Crystal  Symmetry  Case  Method  Result
Si3C4  Imm2  Ga replacing Si (site 6 of 6), 8.33% Ga  DFT-r2SCAN  lattice constant a 2.960 Å; lattice constant b 3.024 Å; lattice constant c 31.10 Å; mean distance from the doped site to its 4 nearest neighbours 1.962 Å; change in volume per atom 1.352 %
AgIn3As2Te2  P-4m2  -  DFT-r2SCAN  lattice constant a 4.437 Å; lattice constant c 12.70 Å
Ir7Ga  Fm-3m  Hg replacing Ga, 1 in 4  DFT-r2SCAN  lattice constant a 7.711 Å; mean distance from the doped site to its 12 nearest neighbours 2.788 Å; change in volume per atom 1.108 %
MoPt4  I4/mmm  Ag substituting for Pt (next to 12 Pt), 12.5% Ag  DFT-r2SCAN  lattice constant a 2.767 Å; lattice constant c 20.09 Å; mean distance from the doped site to its 12 nearest neighbours 2.823 Å; change in volume per atom 0.983 %
La8PtPd5  I-4  -  DFT-r2SCAN  lattice constant a 9.180 Å; lattice constant c 9.197 Å
Y2PtAl6Ge4  R-3m  Si replacing Ge (7-fold site), 1 in 16  DFT-r2SCAN  lattice constant a 4.176 Å; lattice constant c 51.38 Å; mean distance from the doped site to its 7 nearest neighbours 2.737 Å; change in volume per atom -0.126 %
cesium tetraiodoferrate(III)  P1  -  DFT-PBEsol  lattice constant a 7.158 Å; lattice constant b 8.209 Å; lattice constant c 18.06 Å
Ca2Ir3RhP4  C222  As replacing P (site 1 of 3), 1 in 12  DFT-r2SCAN  lattice constant a 5.841 Å; lattice constant b 5.845 Å; lattice constant c 9.537 Å; mean distance from the doped site to its 4 nearest neighbours 2.416 Å; change in volume per atom 0.889 %
Sc5Ga2Si  Fmmm  Mg replacing Sc (11-fold site), 1 in 20  DFT-r2SCAN  lattice constant a 10.13 Å; lattice constant b 10.19 Å; lattice constant c 12.54 Å; mean distance from the doped site to its 11 nearest neighbours 3.109 Å; change in volume per atom -0.192 %
Na2MgC2O6  R-3  Ga replacing C, 1 in 8  DFT-r2SCAN  lattice constant a 4.999 Å; lattice constant c 16.30 Å; mean distance from the doped site to its 3 nearest neighbours 1.752 Å; change in volume per atom 3.876 %
Pt4CuSe8  R-3m  -  DFT-r2SCAN  lattice constant a 7.414 Å; lattice constant c 17.92 Å
Hf3ZrO  P1  N replacing O (next to 5 Hf and 1 Zr), 1 in 6  DFT-r2SCAN  lattice constant a 5.626 Å; lattice constant b 6.062 Å; lattice constant c 6.062 Å; mean distance from the doped site to its 6 nearest neighbours 2.228 Å; change in volume per atom 0.202 %
Li2CdSiO4  Pmn21  B replacing Si, 1 in 4  DFT-r2SCAN  lattice constant a 6.454 Å; lattice constant b 5.288 Å; lattice constant c 5.000 Å; mean distance from the doped site to its 4 nearest neighbours 1.485 Å; change in volume per atom -2.436 %
Au5CuBi  P4/mmm  Ni replacing Cu, 1 in 4  DFT-r2SCAN  lattice constant a 3.961 Å; lattice constant c 8.706 Å; mean distance from the doped site to its 12 nearest neighbours 2.821 Å; change in volume per atom -0.270 %
Nb2PdAl3  P63/mmc  Hf replacing Nb, 1 in 12  DFT-r2SCAN  lattice constant a 5.212 Å; lattice constant c 7.990 Å; mean distance from the doped site to its 16 nearest neighbours 3.042 Å; change in volume per atom 0.628 %
V6Ge2P  P31m  -  DFT-r2SCAN  lattice constant a 6.659 Å; lattice constant c 3.128 Å
monoclinic zinc diphosphide  -  Cu replacing Zn (site 1 of 2), 1 in 8  DFT-r2SCAN  lattice constant a 8.861 Å; lattice constant b 7.272 Å; lattice constant c 7.358 Å; mean distance from the doped site to its 4 nearest neighbours 2.265 Å; change in volume per atom -1.567 %
Ga4TiO8  P-1  Br replacing O (next to 3 Ga), 1 in 16  DFT-r2SCAN  lattice constant a 2.995 Å; lattice constant b 6.904 Å; lattice constant c 8.006 Å; mean distance from the doped site to its 3 nearest neighbours 2.474 Å; change in volume per atom 8.169 %
Heusler Co2MnGa  Fm-3m  Al replacing Co, 1 in 16  DFT-PBEsol  lattice constant a 5.659 Å; mean distance from the doped site to its 8 nearest neighbours 2.511 Å; change in volume per atom 1.363 %
HfZr2TaS8  C2/m  -  r2SCAN+D3(BJ)  lattice constant a 24.26 Å; lattice constant b 3.572 Å; lattice constant c 6.206 Å
Mg2AgAlTe4  I-42m  S replacing Te, 1 in 20  DFT-r2SCAN  lattice constant a 6.396 Å; lattice constant c 12.38 Å; mean distance from the doped site to its 4 nearest neighbours 2.490 Å; change in volume per atom -1.908 %
K2Na2SSe  P4mm  Te replacing S, 1 in 4  DFT-r2SCAN  lattice constant a 4.721 Å; lattice constant c 7.659 Å; mean distance from the doped site to its 4 nearest neighbours 3.061 Å; change in volume per atom 4.225 %
Nb3Ru5B2  P4/mbm  -  DFT-r2SCAN  lattice constant a 9.409 Å; lattice constant c 2.998 Å
Ga2SbS4  I4/m  -  DFT-r2SCAN  lattice constant a 7.391 Å; lattice constant c 6.087 Å; density 3.889 g/cm³; mean distance to the nearest neighbour 2.363 Å; shortest distance between two atoms 2.296 Å